Calculated properties

clean Ru(0001) surface, reaction Ru(C6H6)(chd) → C12H13Ru* + H* (by C-H scission; Ru(C6H6)(chd) = (benzene)(1,3-cyclohexadiene)ruthenium) at a full inhibitor layer of acetic acid (bound by AcOH → C2H3O2* + ½ H2; 7.6 per nm²), 1.57 nm² cell
functional: rev-vdW-DF2//r2SCAN+rVV10
remark: not checked against measurements; from a constrained structure, not a true saddle; the inhibitors move aside, over an unknown barrier
apparent activation energy relative to the separated reactants: 6.71 eV
E_a from the adsorbed state: 7.06 eV
change in transition-state energy on inhibition, inhibited minus uninhibited, most favourable site on each surface: 9.33 eV